Hg5S3Se2 [R3m]
functional: Stillinger-Weber (force field)
frequency of the lowest Γ-point optical mode (negative values denote imaginary frequencies): 28.15 1/cm

Ba2S3 [I41md], +4.5% strain applied along the [001] axis
functional: vdW-DF-cx
electron effective mass m*: 0.58 mₑ

Bi3AlO6 [R3]
functional: DFT (PBEsol)
computed minimum direct energy gap: 2.447 eV

Nb3PtSi4 [Pm]
functional: vdW-DF
density of states within about 0.2 eV of the Fermi energy: 0.489 states/eV per atom

Nb3WO8 [P2/m], (001) biaxial strain, ε = -2%
functional: PW91
density of states within about 0.4 eV of the Fermi energy: 0.411 states/eV per atom

MgZnO2 [Fd-3m]
functional: r2SCAN meta-GGA
E − E(R-3m ordering): -0.136 meV atom⁻¹

Na2TaNbO6 [Cm]
functional: MACE-MPA-0 (machine-learned potential)
enthalpy of formation: -2.68 eV atom⁻¹

SnSi2 [Imm2], +3.38% shear, axes [010] and [001]
functional: DFT (PBE)
remark: doubtful: the gap is so narrow that the bands may be inverted
electron effective mass m*: 0.21 mₑ

HfSi2O6 [C222]
functional: BLYP
volume per atom: 17.5 Å3/atom

In4Se3S [P3m1]
functional: HSE06@PBE
computed electronic band gap: 1.00 eV

BaCaTi2O6 [P4/mmm]
functional: r2SCAN+D3(BJ)-ATM
remark: doubtful
harmonic average of the effective mass of holes over crystal directions: 1.214 mₑ

Ag2GaAlO4 [C2/m], with the lattice vectors of Na2GaAlO4
functional: DFT (PBEsol)
remark: doubtful
harmonic average of the effective mass of holes over crystal directions: 0.936 mₑ